First-principles data

According to binary-encounter-Bethe (BEB) theory on G0W0 levels//ωB97X-D3(BJ), gaseous Ir(C5Me5)(C2H4)2 (name: bis(ethylene)(pentamethylcyclopentadienyl)iridium) (remark: not checked against measurements) has a σ_ion (total, electron impact, 8 eV) of 0.427 Å², a σ_ion (total, electron impact, 10 eV) of 2.26 Å², a σ_ion (total, electron impact, 12 eV) of 4.80 Å², a σ_ion (total, electron impact, 15 eV) of 10.0 Å², a σ_ion (total, electron impact, 20 eV) of 20.6 Å² and a σ_ion (total, electron impact, 30 eV) of 35.1 Å². At the binary-encounter-Bethe (BEB) theory on G0W0 levels//ωB97X-D3(BJ) level, gaseous ZrCl2 (name: zirconium dichloride) (remark: not checked against measurements) shows a σ_ion (total, electron impact, 8 eV) of 0.0618 Å², a σ_ion (total, electron impact, 10 eV) of 0.596 Å², a σ_ion (total, electron impact, 12 eV) of 1.11 Å², a σ_ion (total, electron impact, 15 eV) of 3.26 Å², a σ_ion (total, electron impact, 20 eV) of 6.32 Å² and a σ_ion (total, electron impact, 30 eV) of 9.83 Å². At the binary-encounter-Bethe (BEB) theory on G0W0 levels//ωB97X-D3(BJ) level, gaseous BMe(OH) (name: hydroxo(methyl)boron) (remark: not checked against measurements) shows a σ_ion (total, electron impact, 8 eV) of 0.0135 Å², a σ_ion (total, electron impact, 10 eV) of 0.259 Å², a σ_ion (total, electron impact, 12 eV) of 0.484 Å², a σ_ion (total, electron impact, 15 eV) of 0.979 Å², a σ_ion (total, electron impact, 20 eV) of 2.52 Å² and a σ_ion (total, electron impact, 30 eV) of 4.79 Å². According to binary-encounter-Bethe (BEB) theory on G0W0 levels//ωB97X-D3(BJ), gaseous Zr(SH)2 (name: bis(sulfanyl)zirconium) (remark: not checked against measurements; a ground state's spin is unsure) has a σ_ion (total, electron impact, 8 eV) of 0.226 Å², a σ_ion (total, electron impact, 10 eV) of 0.901 Å², a σ_ion (total, electron impact, 12 eV) of 2.57 Å², a σ_ion (total, electron impact, 15 eV) of 5.19 Å², a σ_ion (total, electron impact, 20 eV) of 8.74 Å² and a σ_ion (total, electron impact, 30 eV) of 12.7 Å². According to binary-encounter-Bethe (BEB) theory on G0W0 levels//ωB97X-D3(BJ), gaseous Hf(NMe2)(OEt) (name: (dimethylamido)(ethoxo)hafnium) (remark: not checked against measurements) has a σ_ion (total, electron impact, 8 eV) of 1.17 Å², a σ_ion (total, electron impact, 10 eV) of 2.46 Å², a σ_ion (total, electron impact, 12 eV) of 3.83 Å², a σ_ion (total, electron impact, 15 eV) of 6.19 Å², a σ_ion (total, electron impact, 20 eV) of 10.8 Å² and a σ_ion (total, electron impact, 30 eV) of 17.1 Å². At the binary-encounter-Bethe (BEB) theory on G0W0 levels//ωB97X-D3(BJ) level, gaseous Ru(CO)2(tBu-dad) (name: dicarbonyl(1,4-di-tert-butyl-1,4-diazabutadiene)ruthenium) (remark: not checked against measurements; a ground state's spin is unsure) shows a σ_ion (total, electron impact, 8 eV) of 0.348 Å², a σ_ion (total, electron impact, 10 eV) of 1.31 Å², a σ_ion (total, electron impact, 12 eV) of 2.95 Å², a σ_ion (total, electron impact, 15 eV) of 7.23 Å², a σ_ion (total, electron impact, 20 eV) of 16.9 Å² and a σ_ion (total, electron impact, 30 eV) of 31.1 Å². At the binary-encounter-Bethe (BEB) theory on Hartree-Fock orbitals with an ωB97M-V threshold level, gaseous Se(tBu)2 (name: bis(tert-butyl)selenium) (remark: not checked against measurements) shows a σ_ion (total, electron impact, 8 eV) of 0.0728 Å², a σ_ion (total, electron impact, 10 eV) of 0.745 Å², a σ_ion (total, electron impact, 12 eV) of 1.71 Å², a σ_ion (total, electron impact, 15 eV) of 3.87 Å², a σ_ion (total, electron impact, 20 eV) of 9.45 Å² and a σ_ion (total, electron impact, 30 eV) of 17.7 Å². At the binary-encounter-Bethe (BEB) theory on Hartree-Fock orbitals with an ωB97M-V threshold level, gaseous In(NHMe) (name: (methylamido)indium) (remark: not checked against measurements) shows a σ_ion (total, electron impact, 8 eV) of 0.0216 Å², a σ_ion (total, electron impact, 10 eV) of 0.904 Å² and a σ_ion (total, electron impact, 12 eV) of 1.79 Å². At the binary-encounter-Bethe (BEB) theory on G0W0 levels//ωB97X-D3(BJ) level, gaseous SiH(NMe2)2 (name: bis(dimethylamido)hydridosilicon) (remark: not checked against measurements) shows a σ_ion (total, electron impact, 8 eV) of 0.166 Å², a σ_ion (total, electron impact, 10 eV) of 0.828 Å², a σ_ion (total, electron impact, 12 eV) of 1.73 Å², a σ_ion (total, electron impact, 15 eV) of 3.74 Å², a σ_ion (total, electron impact, 20 eV) of 8.42 Å² and a σ_ion (total, electron impact, 30 eV) of 15.1 Å². At the binary-encounter-Bethe (BEB) theory on Hartree-Fock orbitals with an ωB97M-V threshold level, gaseous RuCp(allyl)(CO) (name: (allyl)(carbonyl)(cyclopentadienyl)ruthenium) (remark: not checked against measurements) shows a σ_ion (total, electron impact, 8 eV) of 0.0952 Å², a σ_ion (total, electron impact, 10 eV) of 1.21 Å², a σ_ion (total, electron impact, 12 eV) of 2.76 Å², a σ_ion (total, electron impact, 15 eV) of 5.28 Å² and a σ_ion (total, electron impact, 20 eV) of 10.4 Å². According to binary-encounter-Bethe (BEB) theory on G0W0 levels//ωB97X-D3(BJ), gaseous Mo(iPrCp)H2 (name: dihydrido(isopropylcyclopentadienyl)molybdenum) (remark: not checked against measurements) has a σ_ion (total, electron impact, 8 eV) of 0.0356 Å², a σ_ion (total, electron impact, 10 eV) of 0.795 Å², a σ_ion (total, electron impact, 12 eV) of 2.43 Å², a σ_ion (total, electron impact, 15 eV) of 5.69 Å², a σ_ion (total, electron impact, 20 eV) of 11.8 Å² and a σ_ion (total, electron impact, 30 eV) of 20.1 Å². According to binary-encounter-Bethe (BEB) theory on Hartree-Fock orbitals with an ωB97M-V threshold, gaseous Pd(OH)(Me-amd) (name: (N,N'-dimethylacetamidinato)(hydroxo)palladium) (remark: not checked against measurements) has a σ_ion (total, electron impact, 8 eV) of 0.00150 Å², a σ_ion (total, electron impact, 10 eV) of 0.340 Å², a σ_ion (total, electron impact, 12 eV) of 0.935 Å², a σ_ion (total, electron impact, 15 eV) of 2.46 Å², a σ_ion (total, electron impact, 20 eV) of 6.37 Å² and a σ_ion (total, electron impact, 30 eV) of 12.7 Å². At the binary-encounter-Bethe (BEB) theory on G0W0 levels//ωB97X-D3(BJ) level, gaseous TaCl3(OiPr) (name: trichloro(isopropoxo)tantalum) (remark: not checked against measurements) shows a σ_ion (total, electron impact, 8 eV) of 0.117 Å², a σ_ion (total, electron impact, 10 eV) of 0.372 Å², a σ_ion (total, electron impact, 12 eV) of 0.756 Å², a σ_ion (total, electron impact, 15 eV) of 3.57 Å², a σ_ion (total, electron impact, 20 eV) of 9.44 Å² and a σ_ion (total, electron impact, 30 eV) of 17.5 Å². At the binary-encounter-Bethe (BEB) theory on G0W0 levels//ωB97X-D3(BJ) level, gaseous Ni(CO)2(SMe2) (name: dicarbonyl(dimethyl sulfide)nickel) (remark: not checked against measurements) shows a σ_ion (total, electron impact, 8 eV) of 0.155 Å², a σ_ion (total, electron impact, 10 eV) of 0.836 Å², a σ_ion (total, electron impact, 12 eV) of 1.63 Å², a σ_ion (total, electron impact, 15 eV) of 2.97 Å², a σ_ion (total, electron impact, 20 eV) of 6.83 Å² and a σ_ion (total, electron impact, 30 eV) of 12.9 Å². According to binary-encounter-Bethe (BEB) theory on G0W0 levels//ωB97X-D3(BJ), gaseous Zn(NEtMe)2 (name: bis(ethylmethylamido)zinc) (remark: not checked against measurements) has a σ_ion (total, electron impact, 8 eV) of 0.0740 Å², a σ_ion (total, electron impact, 10 eV) of 0.827 Å², a σ_ion (total, electron impact, 12 eV) of 1.66 Å², a σ_ion (total, electron impact, 15 eV) of 4.05 Å², a σ_ion (total, electron impact, 20 eV) of 9.41 Å² and a σ_ion (total, electron impact, 30 eV) of 17.3 Å². At the binary-encounter-Bethe (BEB) theory on G0W0 levels//ωB97X-D3(BJ) level, gaseous WO(NMe2) (name: (dimethylamido)oxotungsten) (remark: not checked against measurements) shows a σ_ion (total, electron impact, 8 eV) of 0.0398 Å², a σ_ion (total, electron impact, 10 eV) of 0.650 Å², a σ_ion (total, electron impact, 12 eV) of 1.54 Å², a σ_ion (total, electron impact, 15 eV) of 3.36 Å², a σ_ion (total, electron impact, 20 eV) of 6.71 Å² and a σ_ion (total, electron impact, 30 eV) of 11.3 Å².